Simulation summary

Formula; System; Method; Remark; Quadrupole coupling C_Q of ¹⁷O [MHz]
low-density amorphous InGaZnO4 (4.75 g/cm³); "O atom (bonded to 2 In and 1 Ga; 3.57 Å from the defect) at interstitial H (charge +1; as a hydroxyl; nearest metals In at 2.5 Å, In at 2.6 Å, In at 2.7 Å, Zn at 2.9 Å and Ga at 3.2 Å)"; LAK on r2SCAN geometries; "such values missed their lab check; a learned potential made the glass"; 4.51